Compound; Symmetry; Functional; Magnetic moment [μB per atom]
La4Rh3As2Te2; Imm2; PBE; 0.0
Cs3CoO3(O2); C2/m; r2SCAN+U; 0.0